First-principles data

Crystal; Space group; Method; Result
La2Ni3ZnSn4; P-4m2; DFT (r2SCAN); "absorptive part of the interband relative permittivity at 0.5 eV 46; absorptive part of the interband relative permittivity at 0.75 eV 31; absorptive part of the interband relative permittivity at 1 eV 20; absorptive part of the interband relative permittivity at 1.25 eV 16; absorptive part of the interband relative permittivity at 1.5 eV 16; absorptive part of the interband relative permittivity at 2 eV 15"
ZrRuAu2; P4/mmm; DFT (r2SCAN); "absorptive part of the interband relative permittivity at 3 eV 20; absorptive part of the interband relative permittivity at 5 eV 7.5"
Pt6PdCa2SrB2; No. 166; DFT (r2SCAN); "absorptive part of the interband relative permittivity at 3 eV 9.9; absorptive part of the interband relative permittivity at 5 eV 5.7"
Zn4Pd4Y3; No. 71; DFT (r2SCAN); "absorptive part of the interband relative permittivity at 3 eV 9.4; absorptive part of the interband relative permittivity at 5 eV 4.2"
Ga3Pd2RuMg3; No. 189; DFT (r2SCAN); "absorptive part of the interband relative permittivity at 3 eV 12; absorptive part of the interband relative permittivity at 5 eV 6.5"
Rh3CaC; No. 221; DFT (r2SCAN); "absorptive part of the interband relative permittivity at 0.5 eV 16; absorptive part of the interband relative permittivity at 0.75 eV 11; absorptive part of the interband relative permittivity at 1 eV 17; absorptive part of the interband relative permittivity at 1.25 eV 24; absorptive part of the interband relative permittivity at 1.5 eV 29; absorptive part of the interband relative permittivity at 2 eV 28"
Zn2Ir3Sr; No. 191; DFT (r2SCAN); "absorptive part of the interband relative permittivity at 3 eV 7.3; absorptive part of the interband relative permittivity at 5 eV 4.5"
Zn4MgGe; No. 216; DFT (r2SCAN); "absorptive part of the interband relative permittivity at 0.5 eV 116; absorptive part of the interband relative permittivity at 0.75 eV 91; absorptive part of the interband relative permittivity at 1 eV 82; absorptive part of the interband relative permittivity at 1.25 eV 72; absorptive part of the interband relative permittivity at 1.5 eV 55; absorptive part of the interband relative permittivity at 2 eV 28"
Sc6AsP3S2; No. 12; DFT (r2SCAN); "absorptive part of the interband relative permittivity at 3 eV 10; absorptive part of the interband relative permittivity at 5 eV 8.5"
WFeRhIr; I-4m2; DFT (r2SCAN); "absorptive part of the interband relative permittivity at 0.5 eV 46; absorptive part of the interband relative permittivity at 0.75 eV 24; absorptive part of the interband relative permittivity at 1 eV 25; absorptive part of the interband relative permittivity at 1.25 eV 29; absorptive part of the interband relative permittivity at 1.5 eV 29; absorptive part of the interband relative permittivity at 2 eV 34"
Ni3Ge2; No. 51; DFT (r2SCAN); "absorptive part of the interband relative permittivity at 0.5 eV 61; absorptive part of the interband relative permittivity at 0.75 eV 43; absorptive part of the interband relative permittivity at 1 eV 37; absorptive part of the interband relative permittivity at 1.25 eV 35; absorptive part of the interband relative permittivity at 1.5 eV 26; absorptive part of the interband relative permittivity at 2 eV 15"
Al4NiEr; No. 63; DFT (r2SCAN); "absorptive part of the interband relative permittivity at 0.5 eV 58; absorptive part of the interband relative permittivity at 0.75 eV 43; absorptive part of the interband relative permittivity at 1 eV 33; absorptive part of the interband relative permittivity at 1.25 eV 32; absorptive part of the interband relative permittivity at 1.5 eV 32; absorptive part of the interband relative permittivity at 2 eV 24"